amorphous SiO2 film surface with an areal OH density of 4.1/nm², dicarbonyl(cyclopentadienyl)(ethyl)ruthenium adsorbed on a full inhibitor layer of (dimethylamino)trimethylsilane (bound by SiMe3(NMe2) + H* → SiC3H9* + C2H7N; 2.8 per nm²), 1.45 nm² cell, gas at 10 Pa by transition-state theory on optB88-vdW//r²SCAN+rVV10 (remark: not checked against measurements; one patch of a glass that a learned potential made; the slab has a lower form; with estimated vibrations) -> lg θeq for molecular adsorption at 250 °C, with no reactions considered -6.8